a-InGaZnO4 at a low density of 5.53 g/cm³, In atom (with a share of the trapped electrons; neighbours O at 2.16, 2.18, 2.18 and 2.34 Å; nearest metal Zn at 2.57 Å; 2.91 Å from the defect) at interstitial H (charge -1; as a hydroxyl; nearest metals Ga at 2.4 Å, Zn at 2.5 Å, Ga at 2.7 Å, In at 2.9 Å and Zn at 3.0 Å) by DFT-r2SCAN (remark: a learned potential made the glass; metals trap two of the electrons, and in HSE06 such forms are almost never as stable as charge +1; includes a lasting rearrangement of the glass) -> ns(defect) − ns(no defect) within the same atom's sphere 0.18
amorphous mixed oxide of indium, gallium and zinc in the atomic proportions 10:1:1, In atom (with a share of the trapped electrons; neighbours O at 2.12, 2.14, 2.15 and 2.21 Å; nearest metal In at 2.90 Å; 1.83 Å from the defect) at an O vacancy (charge 0; the missing O was bonded to 2 In and 1 Ga; nearest metals In at 1.7 Å, In at 1.8 Å, Ga at 2.2 Å, In at 3.6 Å and Zn at 3.8 Å) by DFT-r2SCAN (remark: a learned potential made the glass; it may ionize in a larger cell) -> ns(defect) − ns(no defect) within the same atom's sphere 0.07
amorphous mixed oxide of indium, gallium and zinc in the atomic proportions 2:1:2, Zn atom (with a share of the trapped electrons; neighbours O at 1.95, 2.00 and 2.09 Å; nearest metal Zn at 2.50 Å; 1.59 Å from the defect) at an O vacancy (charge 0; the missing O was bonded to 1 In, 1 Ga and 2 Zn; nearest metals Zn at 1.6 Å, Ga at 1.8 Å, Zn at 1.8 Å, In at 2.9 Å and Zn at 3.4 Å) by DFT-r2SCAN (remark: a learned potential made the glass) -> ns(defect) − ns(no defect) within the same atom's sphere 0.06
amorphous In-Ga-Zn oxide (In:Ga:Zn = 2:1:1), Ga atom (with a share of the trapped electrons; neighbours O at 1.85, 1.85 and 1.97 Å; nearest metal In at 2.77 Å; 5.24 Å from the defect) at interstitial H (charge -1; as a hydroxyl; nearest metals Ga at 2.4 Å, Zn at 2.6 Å, Ga at 2.6 Å, Ga at 2.6 Å and In at 2.9 Å) by DFT-r2SCAN (remark: a learned potential made the glass; the structure isn't a minimum in HSE06; metals trap two of the electrons, and in HSE06 such forms are almost never as stable as charge +1; includes a lasting rearrangement of the glass) -> ns(defect) − ns(no defect) within the same atom's sphere 0.05